the intermediate in the aqueous cleavage of the Si-Si bond of Si(SiH3)(OH)F-SiH3 (a cluster model of silicon) by water (3 further explicit waters, in pure water, associative path; at this point: adduct) was studied in ωB97M-V/SMD//B3LYP-D4, where its WBI of the Si–Si bond to the leaving group equals 0.91, its IAO partial charge of the central Si equals 1.14 e and its IAO-derived partial atomic charge on the Si being displaced equals 0.30 e.

Within ωB97M-V/SMD//B3LYP-D4, the first intermediate in the aqueous oxidation of the Si-Si bond of SiF-Si across the dimer of a nine-atom cage cut from Si(100) and capped with H (a cluster model of silicon) by HO2⁻ (3 further explicit waters, etchant at 1 mol/L, multistep oxidation; at this point: adduct) is found to have a WBI of the Si–Si bond to the leaving group of 0.89, an IAO partial charge of the central Si of 0.79 e, an IAO-derived partial atomic charge on the Si being displaced of -0.01 e and a Si–O Wiberg index for the newly created bond of 0.69.

the first transition state in the aqueous cleavage of the Si-Si bond of SiH(GeH3)2-SiH3 (a cluster model of SiGe) by HF2⁻ (3 further explicit waters, etchant at 1 mol/L, associative path; at this point: Si-F forms and 2 H transfers) was studied in ωB97M-V/SMD//B3LYP-D4, where its WBI of the Si–Si bond to the leaving group equals 0.99, its IAO partial charge of the central Si equals 0.30 e, its IAO-derived partial atomic charge on the Si being displaced equals 0.39 e and its bond order (Wiberg) of the nascent Si–F bond equals 0.16.

the first transition state in the aqueous oxidation of the Si-Si bond of Si(OH)2F-SiH3 (a cluster model of silicon) by HO2⁻ (3 further explicit waters, etchant at 1 mol/L, multistep oxidation; at this point: Si-O forms) was studied in ωB97M-V/SMD//B3LYP-D4, where its WBI of the Si–Si bond to the leaving group equals 0.89, its IAO partial charge of the central Si equals 1.57 e, its IAO-derived partial atomic charge on the Si being displaced equals 0.29 e and its bond order (Wiberg) of the nascent Si–O bond equals 0.18.

the intermediate in the aqueous oxidation of the Si-Si bond of Si(GeH3)2(OH)-SiH3 (a cluster model of SiGe) by HO2⁻ (3 further explicit waters, etchant at 1 mol/L, multistep oxidation; at this point: adduct) was studied in ωB97M-V/SMD//B3LYP-D4, where its WBI of the Si–Si bond to the leaving group equals 0.89, its IAO partial charge of the central Si equals 0.87 e and its IAO-derived partial atomic charge on the Si being displaced equals 0.30 e.

the third transition state in the aqueous cleavage of the Si-Si bond of SiF3-SiH3 (a cluster model of silicon) by OH⁻ (3 further explicit waters, etchant at 1 mol/L, associative path; at this point: Si-Si breaks) was studied in ωB97M-V/SMD//B3LYP-D4, where its WBI of the Si–Si bond to the leaving group equals 0.17, its IAO partial charge of the central Si equals 2.04 e and its IAO-derived partial atomic charge on the Si being displaced equals -0.27 e.

Within ωB97M-V/SMD//B3LYP-D4, the intermediate in the aqueous cleavage of the Si-Si bond of SiH2(OH)-SiH2BH3⁻ (a cluster model of boron-doped silicon) by HF2⁻ (3 further explicit waters, etchant at 1 mol/L, associative path; at this point: adduct) (remark: continuum solvation is poor at so high a charge) is found to have a WBI of the Si–Si bond to the leaving group of 0.96, an IAO partial charge of the central Si of 0.83 e, an IAO-derived partial atomic charge on the Si being displaced of 0.28 e and a Si–F Wiberg index for the newly created bond of 0.33.

the second transition state in the aqueous oxidation of the Si-Si bond of Si(SiH3)2(OH)-SiH3 (a cluster model of silicon) by ClO⁻ (3 further explicit waters, etchant at 1 mol/L, multistep oxidation; at this point: Si-O forms, Si-Si breaks and O-Cl breaks) was studied in ωB97M-V/SMD//B3LYP-D4, where its WBI of the Si–Si bond to the leaving group equals 0.80, its IAO partial charge of the central Si equals 0.44 e, its IAO-derived partial atomic charge on the Si being displaced equals 0.57 e and its bond order (Wiberg) of the nascent Si–O bond equals 0.09.

the first transition state in the aqueous cleavage of the Si-Si bond of Si(OH)3-SiH3 (a cluster model of silicon) by NH2O⁻ (3 further explicit waters, etchant at 1 mol/L, associative path; at this point: Si-O forms) was studied in ωB97M-V/SMD//B3LYP-D4, where its WBI of the Si–Si bond to the leaving group equals 0.87, its IAO partial charge of the central Si equals 1.52 e, its IAO-derived partial atomic charge on the Si being displaced equals 0.27 e and its bond order (Wiberg) of the nascent Si–O bond equals 0.26.

Within ωB97M-V/SMD//B3LYP-D4, the first transition state in the aqueous cleavage of the Si-Si bond of Si(OH)3-SiH3 (a cluster model of silicon) by F⁻ (4 further explicit waters, etchant at 1 mol/L, associative path; at this point: Si-F forms) is found to have a WBI of the Si–Si bond to the leaving group of 0.90, an IAO partial charge of the central Si of 1.52 e, an IAO-derived partial atomic charge on the Si being displaced of 0.32 e and a bond order (Wiberg) of the nascent Si–F bond of 0.21.

aqueous Si(OH)F2-SiH3 (before any attack on the bond shown by the dash) was studied in ωB97M-V/SMD//B3LYP-D4, where its WBI of the Si–Si bond to the leaving group equals 0.93, its IAO partial charge of the central Si equals 1.64 e, its IAO-derived partial atomic charge on the Si being displaced equals 0.35 e, its highest occupied orbital eigenvalue εH equals -11.064 eV and its lowest unoccupied molecular orbital (LUMO) energy (state may be diffuse) equals 0.786 eV.

the first transition state in the aqueous cleavage of the Si-Si bond of SiH(GeH3)2-SiH3 (a cluster model of SiGe) by F⁻ (3 further explicit waters, etchant at 1 mol/L, associative path; at this point: Si-F forms) was studied in ωB97M-V/SMD//B3LYP-D4 (remark: the vibrations don't confirm a saddle), where its WBI of the Si–Si bond to the leaving group equals 0.98, its IAO partial charge of the central Si equals 0.35 e, its IAO-derived partial atomic charge on the Si being displaced equals 0.37 e and its bond order (Wiberg) of the nascent Si–F bond equals 0.21.

the second transition state in the aqueous cleavage of the Si-Si bond of SiH(SiH3)2-SiH3 (a cluster model of silicon) by OH⁻ with N(CH3)4⁺ (3 further explicit waters, etchant at 1 mol/L, its parts already together, associative path; at this point: Si-Si breaks) was studied in ωB97M-V/SMD//B3LYP-D4, where its WBI of the Si–Si bond to the leaving group equals 0.26, its IAO partial charge of the central Si equals 0.60 e and its IAO-derived partial atomic charge on the Si being displaced equals -0.16 e.

the intermediate in the aqueous oxidation of the Si-Si bond of SiH2-Si on an edge of a ten-atom cage cut from silicon and capped with H, as on a (100) face (a cluster model of silicon) by H2O2 (3 further explicit waters, etchant at 1 mol/L, multistep oxidation; at this point: with the bond whole) was studied in ωB97M-V/SMD//B3LYP-D4, where its WBI of the Si–Si bond to the leaving group equals 0.94, its IAO partial charge of the central Si equals 0.19 e and its IAO-derived partial atomic charge on the Si being displaced equals 0.31 e.

Within ωB97M-V/SMD//B3LYP-D4, the second transition state in the aqueous cleavage of the Si-Si bond of Si(SiH3)F2-SiH3 (a cluster model of silicon) by water (helped by ethylenediamine) (3 further explicit waters, etchant at 1 mol/L, associative path; at this point: H transfer) is found to have a WBI of the Si–Si bond to the leaving group of 0.92, an IAO partial charge of the central Si of 1.14 e and an IAO-derived partial atomic charge on the Si being displaced of 0.31 e.

Within ωB97M-V/SMD//B3LYP-D4, the first transition state in the aqueous cleavage of the Si-Si bond of Si(OH)3-SiH3 (a cluster model of silicon) by water (helped by H3PO4) (3 further explicit waters, etchant at 1 mol/L, associative path; at this point: Si-O forms) is found to have a WBI of the Si–Si bond to the leaving group of 0.86, an IAO partial charge of the central Si of 1.54 e, an IAO-derived partial atomic charge on the Si being displaced of 0.23 e and a bond order (Wiberg) of the nascent Si–O bond of 0.22.

the solute SiH(NH2)2-SiH3 in liquid H2O (pre-attack state, target bond denoted by the dash) was studied in ωB97M-V/SMD//B3LYP-D4, where its WBI of the Si–Si bond to the leaving group equals 0.96, its IAO partial charge of the central Si equals 1.08 e, its IAO-derived partial atomic charge on the Si being displaced equals 0.33 e, its highest occupied orbital eigenvalue εH equals -9.400 eV and its lowest unoccupied molecular orbital (LUMO) energy (state may be diffuse) equals 1.116 eV.

Within ωB97M-V/SMD//B3LYP-D4, the first intermediate in the aqueous cleavage of the Si-Si bond of SiH3-SiH3 (a cluster model of silicon) by OH⁻ (3 further explicit waters, etchant at 1 mol/L, associative path; at this point: adduct) is found to have a WBI of the Si–Si bond to the leaving group of 0.96, an IAO partial charge of the central Si of 0.54 e, an IAO-derived partial atomic charge on the Si being displaced of 0.31 e and a Si–O Wiberg index for the newly created bond of 0.35.

Within ωB97M-V/SMD//B3LYP-D4, the intermediate in the aqueous oxidation of the Si-Si bond of SiH2(SiH3)-SiH3 (a cluster model of silicon) by H2O2 with NH3 (3 further explicit waters, etchant at 1 mol/L, its parts already together, multistep oxidation; at this point: adduct) is found to have a WBI of the Si–Si bond to the leaving group of 0.98, an IAO partial charge of the central Si of 0.36 e, an IAO-derived partial atomic charge on the Si being displaced of 0.35 e and a Si–O Wiberg index for the newly created bond of 0.29.

Within ωB97M-V/SMD//B3LYP-D4, the first transition state in the aqueous cleavage of the Si-Si bond of Si(OH)3-SiH2OH (a cluster model of silicon) by F⁻ (3 further explicit waters, etchant at 1 mol/L, associative path; at this point: Si-F forms) is found to have a WBI of the Si–Si bond to the leaving group of 0.87, an IAO partial charge of the central Si of 1.49 e, an IAO-derived partial atomic charge on the Si being displaced of 0.77 e and a bond order (Wiberg) of the nascent Si–F bond of 0.18.

Within ωB97M-V/SMD//B3LYP-D4, the second transition state in the aqueous oxidation of the Si-Si bond of SiHF-Si on an edge of a ten-atom cage cut from silicon and capped with H, as on a (100) face (a cluster model of silicon) by HO2⁻ (3 further explicit waters, etchant at 1 mol/L, multistep oxidation; at this point: Si-O forms, Si-Si breaks, O-O breaks and H transfer) is found to have a WBI of the Si–Si bond to the leaving group of 0.63, an IAO partial charge of the central Si of 1.03 e and an IAO-derived partial atomic charge on the Si being displaced of -0.04 e.

the second transition state in the aqueous oxidation of the Si-Si bond of Si(OH)2-Si on an edge of a ten-atom cage cut from silicon and capped with H, as on a (100) face (a cluster model of silicon) by HO2⁻ (3 further explicit waters, etchant at 1 mol/L, multistep oxidation; at this point: Si-O forms, Si-Si breaks, O-O breaks and H transfer) was studied in ωB97M-V/SMD//B3LYP-D4, where its WBI of the Si–Si bond to the leaving group equals 0.58, its IAO partial charge of the central Si equals 1.31 e and its IAO-derived partial atomic charge on the Si being displaced equals -0.10 e.

Within ωB97M-V/SMD//B3LYP-D4, the second transition state in the aqueous oxidation of the Si-Si bond of Si(AsH2)(SiH3)(OH)-SiH3 (a cluster model of silicon with arsenic) by HO2⁻ (3 further explicit waters, etchant at 1 mol/L, multistep oxidation; at this point: Si-O forms, Si-Si breaks, O-O breaks and H transfer) is found to have a WBI of the Si–Si bond to the leaving group of 0.70, an IAO partial charge of the central Si of 0.87 e and an IAO-derived partial atomic charge on the Si being displaced of 0.28 e.

the first transition state in the aqueous cleavage of the Si-Si bond of Si(OH)-Si under the dimer of a nine-atom cage cut from Si(100) and capped with H (a cluster model of silicon) by HF2⁻ (3 further explicit waters, etchant at 1 mol/L, associative path; at this point: Si-F forms and 2 H transfers) was studied in ωB97M-V/SMD//B3LYP-D4, where its WBI of the Si–Si bond to the leaving group equals 0.93, its IAO partial charge of the central Si equals 0.69 e, its IAO-derived partial atomic charge on the Si being displaced equals 0.18 e and its bond order (Wiberg) of the nascent Si–F bond equals 0.18.